Compound, Space group, Case, Method, Remark, Work function [eV]
ThCr2Si2-type BaRu2As2, I4/mmm, "(101) surface, 11.8 Å film", r2SCAN, -, 4.19
(100) tetragonal LaPPd2Sb surface, P4/nmm, thickness t = 6.7 Å, r2SCAN, -, 4.08
(100) orthorhombic Mo3Nb2Ta surface, Pmma, thickness t = 9.1 Å, r2SCAN, -, 4.60
(101) tetragonal CoHf5Ru4 surface, P4/mmm, thickness t = 9.4 Å, HSE06, doubtful, 3.53
(101) tetragonal Mo4Si3W surface, I4/mcm, thickness t = 8.7 Å, HSE06, -, 4.40
(001) anticotunnite Mg2Si surface, -, thickness t = 12.0 Å, r²SCAN+D4, -, 3.55
(110) tetragonal Al4Co2NbRu3 surface, P4mm, thickness t = 8.5 Å, PBEsol, -, 4.71
(110) tetragonal AsBiCa2 surface, P4/mmm, thickness t = 12.5 Å, r²SCAN+SOC, -, 3.63
(11-20) trigonal As2C2HfTi3 surface, P3m1, thickness t = 8.0 Å, PBEsol, -, 4.04
rhombohedral MgO8Pt3, R-3m, "sheet, 1-layer", r²SCAN+rVV10, -, 7.63
Au8AgZn6, R-3, "(10-11) surface, 11.9 Å film", r²SCAN+SOC, "doubtful: the cells may differ in a second way, such as a distortion that only some of them made, so their differences needn't come from the stated change", 4.45
(100) tetragonal BaPt2Zn4 surface, P42/mnm, thickness t = 3.9 Å, r2SCAN, -, 4.18
(100) tetragonal AgBaMg2Si surface, I4mm, thickness t = 9.1 Å, LDA, -, 3.28
Hf2SSe5Ta, -, "Bi on the Ta site in a sheet, substitution level 1/5", BEEF-vdW, -, 5.25
YSc2N3, Pmmn, "(100) surface, 8.1 Å film", BEEF-vdW, -, 3.18
Pd3Ag2Sn, Cmmm, "(010) surface, 12.3 Å film", r2SCAN, -, 4.36